DFT results

[hybrid DFT (HSE06)] Si-I, rhenium substitutional (ReSi), lowest-energy configuration for each charge state: isotropic principal value of the elastic dipole (positive if it expands the crystal) (charge -1, Fermi level at the valence band top) = 0.4 eV
[HSE06 on r2SCAN geometries] melt-quenched amorphous InGaZnO₄ (quench rate 3 K/ps), In atom (bonded to 5 O at 2.01 to 2.35 Å), sample 7, generated by quenching, no defect introduced (remark: such values missed their lab check, which had only other elements; a learned potential made the glass): quadrupole coupling C_Q of ¹¹⁵In = -342 MHz
[scalar-relativistic MP2] neutral Cl atom interacting with a neutral Sr atom in vacuum, lowest-lying state found, measured from the free-atom dissociation limit (remark: not checked against measurements): interaction energy (1.3 Å apart) = 40.92 eV, interaction energy (1.4 Å apart) = 28.23 eV, interaction energy (1.5 Å apart) = 18.82 eV, interaction energy (1.6 Å apart) = 11.94 eV, interaction energy (1.8 Å apart) = 3.327 eV, interaction energy (2 Å apart) = -1.129 eV
[r2SCAN+rVV10 with PBEsol's Born charges and ε∞] Mg/W co-substituted rutile TiO₂ (1 Mg and 1 W per 8 f.u., each replacing one Ti), lowest in energy of the configurations sampled, zero-stress P1 structure, undistorted rutile axes a ≤ b, monodomain at 0 K with strain held fixed (remark: this method missed its lab check; the cell is polar, so this may be a frozen ferroelectric's response; undoped rutile TiO2 comes out much too soft): lowest principal static permittivity = 76.6, middle principal static permittivity = 89.5, highest principal static permittivity = 103
[PBE0-D3(BJ)//ωB97X-D3(BJ)] gas-phase dissociative electron attachment e⁻ + Ga(EtCp) → Ga + EtCp⁻ (remark: not checked against measurements): thermochemical threshold energy at 0 K = 1.88 eV
[LAK + Landauer transport] Σ3 (111)[1-10] symmetric tilt grain boundary (coherent twin) in fcc Ir (remark: the same calculation in r2SCAN missed its lab check): specific resistance = 0.0989 fΩ m², mean electron reflection probability = 15.5 %, Landauer conductance per area = 1.571 ×10¹⁵ S/m²
[rev-vdW-DF2 on r2SCAN+rVV10 geometries] amorphous SiO2 of low density, one CO2 molecule, at one cell's lowest site, centred 3.18 Å from the nearest atom of the undisturbed glass, closest contact O to O 2.97 Å (remark: not checked against measurements; the glass is a bond-switching model): solution energy (from the free gas, negative if bound) = -0.42 eV
[B2GP-PLYP-D3(BJ)//ωB97X-D3(BJ)] gaseous Nb(OMe)2, name: dimethoxoniobium (remark: the doublet is spin-contaminated, so the true gap may differ much): electronic energy of the doublet relative to the quartet = 0.49 eV
[CCSD(T)//ωB97X-D3(BJ)] gaseous La(OH)3, name: trihydroxolanthanum (remark: not checked against measurements): vertical ionization energy = 10.41 eV, adiabatic ionization energy = 9.34 eV, vertical electron affinity = 0.21 eV, adiabatic electron affinity = 0.34 eV, anion vertical detachment energy = 0.48 eV
[r2SCAN + a Boltzmann size-effect model] tetragonal Ni₂Si₂Zr (I4/mmm), (110)-oriented single crystal, current in the (110) plane at 90° to [1-10], completely diffuse boundary scattering at the surfaces (remark: not checked against measurements; its bulk resistivity comes from a calculation that missed its lab check): thin-film resistivity at 295 K (5 nm thick) = 15.9 μΩ cm, thin-film resistivity at 295 K (10 nm thick) = 12.2 μΩ cm, thin-film resistivity at 295 K (20 nm thick) = 10.3 μΩ cm
[r2SCAN ΔSCF] α-Al2O3 (R-3c), C on Al's site next to Zn on Al's site, charge 0, atom: Zn with 6 O at 1.91 to 2.19 Å, part of the defect (remark: such values missed their lab check, which had only other elements): core-level Zn 2p binding-energy shift (relative to Zn on Al's site at charge -1) = 0.80 eV, initial-state part of the Zn 2p shift (relative to Zn on Al's site at charge -1) = 0.81 eV, final-state (screening) part of the Zn 2p shift (relative to Zn on Al's site at charge -1) = -0.01 eV
[r2SCAN+rVV10//rev-vdW-DF2] step in which adsorbed CH₃NC and adsorbed O react to give adsorbed CH₂NC and adsorbed OH on Ru(0001) (remark: the same calculation in rev-vdW-DF2 missed its lab check): activation barrier from the separately adsorbed reactants = 1.40 eV